The reaction Si-O-H* + LaCp3 → Si-O-La(C5H5)2* + CpH (next cycle's ligand exchange; following O-H* + SiCl4 → O-SiCl3* + HCl and then O-SiCl3* + H2O → O-SiCl2(OH)* + HCl and then O-SiCl2(OH)* + H2O → O-SiCl(OH)2* + HCl and then O-SiCl(OH)2* + H2O → O-Si(OH)3* + HCl; the grafted Si is bonded to one O of the surface) on hydroxylated α-cristobalite SiO$_2$(101) (single silanols, 4.9 OH/nm²) (1.63 nm² cell) was studied in r²SCAN+rVV10, where its TS bond length of the new H-C bond equals 1.32 Å, its TS bond length of the new La-O bond equals 2.36 Å, its saddle-point distance R(O···H) of the bond broken in the reaction equals 1.33 Å, its La-C distance at the transition state (a bond that the reaction breaks, shortest of 5) equals 2.97 Å, its La-C distance at the transition state (a bond that the reaction breaks, longest of 5) equals 3.06 Å and its imaginary wavenumber of the transition state (lower limit) equals 965 cm-1.